{"compound": "V₅Ge₃", "space_group": "P6₃/mcm, hexagonal", "method": "DFT (r2SCAN)", "average Bader volume of V [Å^3]": 11.7, "average Bader volume of Ge [Å^3]": 18.8}
{"compound": "MgZrAs", "space_group": "P4/nmm, tetragonal", "method": "DFT (r2SCAN)", "average Bader volume of Mg [Å^3]": 6.9, "average Bader volume of Zr [Å^3]": 22.2, "average Bader volume of As [Å^3]": 29.0}